[r²SCAN] NaB2F7 (space group No. 15): mass density = 2.01 g/cm3, energy relative to the most stable decomposition products = 0 meV per atom, E_coh = 5.07 eV per atom
[r²SCAN] Tl2ZnSiTe4 (space group I-42m): magnetization M = 0.0 Bohr magnetons per atom